First-principles data

| Crystal | Symmetry | System | Method | Remark | Isotropic ⁴⁵Sc hyperfine coupling a [MHz] | Axial ⁴⁵Sc hyperfine coupling b (A∥ = a + 2b) [MHz] |
|---|---|---|---|---|---|---|
| monoclinic ZrO2 | - | N–Sc defect pair (N(O)–Sc(Zr)), charge -1, spin 1/2, on the O site with 4 Zr at a mean 2.21 Å, about C1 symmetry, nucleus: Sc with 6 O at 2.03 to 2.26 Å and 1 N at 2.56 Å, part of the defect, 2.56 Å from the atom with the most spin | HSE | transition-metal guests' couplings missed their lab check; this charge is never the stable one | -1.49 | 5.50 |
| monoclinic HfO2 | P21/c | Sc on Hf's site next to interstitial Cu, charge +1, spin 1/2, about C1 symmetry, nucleus: Sc with 7 O at 2.05 to 2.33 Å and 1 Cu at 2.51 Å, part of the defect, 2.51 Å from the atom with the most spin | HSE | transition-metal guests' couplings missed their lab check | -5.02 | 0.33 |
| 4H-SiC | - | Cl–Sc defect pair (Cl(C)–Sc(Si)), 4H polytype, charge -1, spin 1/2, on the hexagonal site of C and the quasi-cubic site of Si, about C1 symmetry, nucleus: Sc with 3 C at 2.06 to 2.14 Å and 1 Cl at 2.33 Å, part of the defect, 3.7 Å from the atom with the most spin | PBEsol on HSE06 geometries | transition-metal guests' couplings missed their lab check | 1.30 | 1.01 |